First-principles data

[r²SCAN+D3(BJ)] Sr2NbO4 [I4/mmm], neutral Ar interstitial, 35-atom cell: density of states within about 0.4 eV of the Fermi level = 0.345 states/eV per atom
[DFT-PBEsol] Ta5Mo [P4/mmm, No. 123], neutral C(i), 24 atoms per supercell: density of states within about 0.4 eV of the Fermi level = 0.944 states/eV per atom
[DFT (LDA)] MnGaGe [P4/nmm], Fe substituting for Mn, 1 in 8: density of states within about 0.4 eV of the Fermi level = 0.708 states/eV per atom, spin polarisation near the Fermi level = -17.71 %, net spin moment of the cell = 16.8 μB, largest spin moment on one atom = 2.389 μB
[r²SCAN+D3(BJ)-ATM] Ag6TeO8 [R-3, No. 148], neutral V(O) (next to 1 O), 30 atoms per supercell: density of states within about 0.4 eV of the Fermi level = 0.437 states/eV per atom